| crystal | case | method | remark | log10 of net reaction events per site per second at 250 °C, disregarding competing reactions | log10 of net reaction events per site per second at 400 °C, disregarding competing reactions | log10 of net reaction events per site per second at 550 °C, disregarding competing reactions |
|---|---|---|---|---|---|---|
| amorphous SiO2 surface with an OH density of 4.1 nm⁻² | reaction [C4H7O2]* + MoO2Cl2 → Cl* + [C4H7O2]MoO2Cl at a full inhibitor layer of butanoic acid (bound by nPrCOOH + OH* → C4H7O2* + H2O; 3.4 per nm²), at a gas pressure of 10 Pa, in a 1.45 nm² simulation cell | transition-state theory on HSE06-D3(BJ)//r²SCAN+rVV10 | not checked against measurements; one patch of a glass that a learned potential made; the slab has a lower form; with estimated vibrations | -11.7 | -9.3 | -7.7 |